Calculated properties

Ti on Dy's site in Dy2O3 (Ia-3) (on the 8a site with 6 O neighbours at a mean 2.28 Å, in the growth that favours it most, with chemical potentials relative to the elements of -0.62 eV for Ti and -1.96 eV for Dy) was studied in r2SCAN with HSE06 band edges (remark: the guest's 4f shell is frozen; not checked against measurements), where its formation energy at the VBM for charge state +1 equals -3.32 eV, its formation energy at the VBM for charge state 0 equals 0.63 eV, its formation energy at the VBM for charge state -1 equals 5.88 eV and its formation energy (EF = Eg/2) equals -0.59 eV.